DFT results

Cu at the (10-12)[1-210] symmetric tilt grain boundary in hcp Ru, 1.46 solute atoms per nm² | RPBE (remark: the same calculation in r2SCAN missed its lab check) | segregation energy at the most stable site, relative to the most stable site in bulk Ru (negative = bound): -0.49 eV